[RPBE] O diffusion along the coincidence interface of Ru(0001) with β-Si3N4(0001), 25:3 surface unit cells, twist angle 30°, in-plane strain in Si3N4 of 2.6% and 2.6% (remark: the same calculation in r2SCAN missed its lab check; an idealized interface): diffusion barrier of interstitial O along [2-1-10] = 1.79 eV, diffusion barrier of interstitial O along [01-10] = 1.79 eV
[RPBE] O diffusion along the coincidence interface of Ir(111) with bcc Ta(110), heterointerface cell of 6:5 surface cells at 19.5°, Ta lattice strained to fit by 0.8% and -1.3% (remark: the same calculation in r2SCAN missed its lab check; an idealized interface; the defect probably lies lower away from the interface): diffusion barrier of interstitial O along [-101] = 0.05 eV, diffusion barrier of interstitial O along [1-21] = 3.43 eV
[r²SCAN] O diffusion along the Σ9 (221)[1-10] STGB in fcc Ir (remark: this method missed its lab check): diffusion barrier of interstitial O along [1-10] = 0.29 eV, diffusion barrier of interstitial O along [11-4] = 1.99 eV
[r²SCAN] O diffusion along the coincidence interface of Mo(110) with N-terminated TiN(111), 14:13 surface unit cells, twist angle 0.8°, in-plane strain in TiN of 0.2% and -2.7% (remark: this method missed its lab check; an idealized interface): diffusion barrier of interstitial O along [-111] = 1.88 eV, diffusion barrier of interstitial O along [1-12] = 1.88 eV